Calculated properties

tetragonal NbZr4C5 [I4/mmm], W substituting for Zr (site 2 of 2), dopant: W, 5%; DFT-r2SCAN; density of states within about 0.4 eV of the Fermi energy: 0.228 states/eV per atom
Ba2LaRuO6 [P-1], Lu substituting for Ba, 1 in 6; HISS (remark: not the ground state; doubtful); calculated maximum gap around the Fermi energy: 0.923 eV